DFT results

Cu_Si in IrSi(011) (Si-terminated, top-plane site), lattice parameters b < a < c | BEEF-vdW on rescaled rev-vdW-DF2 geometries (remark: the same calculation in rev-vdW-DF2 missed its lab check on pure metals) | Cu_Si defect formation energy with chemical potentials from solid Cu and solid Si: 1.68 eV | segregation energy relative to the equivalent site 4.5 Å below the surface (negative if this site is favored): -0.83 eV
Si(111), with one H on each top Si atom, ordered monolayer of the alkene C6H12 (Si-H* + R-CH=CH2 → Si-CH2CH2R*, R = butyl), 3.13 molecules per nm², 2 per cell | rev-vdW-DF2 (remark: this kind of calculation missed its lab check) | SAM thickness (uncoated surface's top atom to molecules' top atom, H atoms excluded): 6.3 Å